Computed values

HfTaCo2 in Fm-3m / GGA-PBEsol / E_form: -0.23 eV atom⁻¹
sodium perrhenate in Cmcm, orthorhombic / r2SCAN meta-GGA / E_form: -1.97 eV atom⁻¹; vs experiment: NaReO4 (I41/a): formation enthalpy = -249.4 kcal/mol, or -1.803 eV/atom (298 K)
CsMoF4 in C2, monoclinic / r2SCAN meta-GGA / E_form: -2.76 eV atom⁻¹
Mn7S2Cl10 in C2/m / r²SCAN+U / E_form: -1.48 eV atom⁻¹
NH4SnI3 in R3m, rhombohedral / r2SCAN meta-GGA / E_form: -0.47 eV atom⁻¹
ScCo4P2 in P4_2/mnm, tetragonal / GGA-PBEsol / E_form: -0.87 eV atom⁻¹
CoBeB in P-62m, hexagonal, no spin / r2SCAN meta-GGA / E_form: -0.22 eV atom⁻¹
K2PdAs2 in Cmcm, orthorhombic / r²SCAN+rVV10 / E_form: -0.61 eV atom⁻¹
Li4SiO4 in P-43n / HSE06 hybrid DFT / E_form: -2.38 eV atom⁻¹; vs experiment: Li4SiO4 (P21/m): formation enthalpy = -552.5 kcal/mol (298 K, crystalline, from the elements)
IrSbSe in Pca2_1, orthorhombic / r2SCAN meta-GGA / E_form: -0.55 eV atom⁻¹
Cs2HfTe3 in C2/m, monoclinic / GGA-PBE / E_form: -1.00 eV atom⁻¹
LiMnPtSn in F-43m, cubic / r2SCAN meta-GGA / E_form: -0.62 eV atom⁻¹